Computed values

chlorine at the (110) twist boundary (Σ3) of bcc molybdenum, dopant on Mo site, 2.37 dopant atoms/nm² | r2SCAN meta-GGA (remark: the solute changed the boundary's structure) | shortest Cl-Mo distance: 2.39 Å | Bader charge of the Cl solute: -0.81 e | expansion normal to the boundary, relative to the clean one: 0.01 Å